Simulation summary

| crystal | space group | system | theory | remark | result |
|---|---|---|---|---|---|
| tungsten silicide | I4/mmm | cobalt diffusing interstitially | RPBE on r²SCAN geometries | not checked against measurements; may not be converged with the cell's size | formation energy of the highest transition state for Co migration, referenced to bulk Co 5.66 eV |
| moly disilicide | I4/mmm | gold diffusing interstitially | RPBE on r²SCAN geometries | not checked against measurements; may not be converged with the cell's size | formation energy of the highest transition state for Au migration, referenced to bulk Au 6.97 eV |